Computed values

| compound | symmetry | system | theory | remark | result |
|---|---|---|---|---|---|
| rhombohedral AuCa₂O₂Cl | R3̄m, rhombohedral | - | DFT-r2SCAN | - | EFG V_zz (Au) -45.1 ×10²¹ V/m²; EFG asymmetry parameter η at the Au site 0.00 |
| B11 AgTi | P4/nmm, tetragonal | Va_Ti⁰ defect, μ_Ti at the Ti-rich limit | DFT-r2SCAN | - | formation energy without structural relaxation 3.02 eV |
| tetragonal AuRuSc₂ | P4/mmm, tetragonal | recoil-free γ-ray resonance absorption by gold-197 | DFT-r2SCAN | - | nuclear quadrupole splitting of Au 0.92 mm/s; EFG V_zz (Au) 8.72 ×10²¹ V/m²; EFG asymmetry parameter η at the Au site 0.00 |
| rhombohedral Ni₁₅Mn₂Ca₂ | R3̄m, rhombohedral | - | r2SCAN with spin–orbit coupling | - | magnetocrystalline anisotropy constant 1.90 MJ/m³; MAE 0.17 meV per magnetic atom; magnetocrystalline anisotropy field μ₀H_A 6.0 T; dimensionless magnetic hardness (κ) 1.94; BH_max limit 126 kJ/m³ |
| monoclinic NaCu₂Se₂O₁₀H₂ | C2/m, monoclinic | - | r2SCAN shifted to the HSE06 gap | - | optical birefringence at 589 nm 1.039 |
| zinc-blende GaAs | - | Zn_Ga–Si_As | DFT-r2SCAN | - | binding energy E_b (energy cost of separating the pair) for Si_As¹⁻ + Zn_Ga¹⁻ -> (Si_As–Zn_Ga)²⁻ -0.56 eV |
| monoclinic ZnBa₂SbP | P2₁/m, monoclinic | - | HSE06 with spin–orbit coupling | - | Seebeck coeff. (intrinsic, 2nd most conductive direction, 600 K) -49 μV K⁻¹ |
| Sr2LaAu6 | P6/mmm | - | DFT-r2SCAN | - | EFG V_zz (Au) 29.1 ×10²¹ V/m²; EFG asymmetry parameter η at the Au site 0.20; Au quadrupolar coupling magnitude 385 MHz; highest nuclear quadrupole resonance frequency of gold 194 MHz |
| triclinic CrB₆H₁₆ | P1̄, triclinic | - | r2SCAN with spin–orbit coupling | - | orbital contribution to the Cr magnetic moment with spins oriented along [1 0.35 0.28] -0.026 μB; orbital contribution to the Cr magnetic moment with spins oriented along [−0.02 1 0.10] -0.010 μB |
| Mn2N | Cmcm | - | DFT-r2SCAN | - | C44 105 GPa; C55 59.1 GPa; C66 106 GPa |
| W₂C(010) [Pbcn] contact on ErAuSn(110) [F4̄3m] | - | - | r2SCAN+rVV10 with HSE06 band edges | this method failed a lab check: a barrier's change between two metals on one substrate; 4f levels left out | electron injection barrier 0.12 eV; hole injection barrier -0.10 eV |
| wolframite-type MgWO4 | P2/c | Mg on W's site, in the growth that favours it most | r2SCAN with HSE06 band edges | - | E_f(q = +2, E_F = E_VBM) 4.12 eV; E_f(q = +1, E_F = E_VBM) 4.88 eV; E_f(q = 0, E_F = E_VBM) 6.43 eV; E_f(q = -1, E_F = E_VBM) 8.08 eV; E_f(q = -2, E_F = E_VBM) 10.17 eV; E_f(q = -3, E_F = E_VBM) 13.46 eV |